- Ca₃MgHf₃ZrO₁₂ in P4₁, tetragonal, (100) face: r2SCAN meta-GGA VBM depth below vacuum 4.74 eV
- tungsten pentoxide in C2/c, monoclinic: HSE06 hybrid DFT computed bandgap 0.00 eV
- Pm-3m CsBr(110) on Fddd SrN6(011): r2SCAN+rVV10 ideal work of separation (W_sep) 0.455 J m-2, shortest interatomic distance across the interface 3.11 Å, interfacial dipole shift -1.30 eV
- Pnma YF3(010) on Fm-3m SrSe(100): r2SCAN+rVV10 with HSE06 band edges ΔE_v (YF₃ relative to SrSe) -5.67 eV, ΔE_c (YF₃ relative to SrSe) 1.70 eV